PET-OMat-S (machine-learned potential) predicts that BaSrWMoO8 (I-4) (remark: without LO-TO splitting) has a highest phonon wavenumber at q = 0 (without LO–TO splitting) of 872 cm^-1.

PET-OMAD-S (machine-learned potential) gives tetragonal Al2 Mg1 Se4 (I-42m) (remark: without LO-TO splitting) a highest phonon wavenumber at q = 0 (without LO–TO splitting) of 406 cm^-1.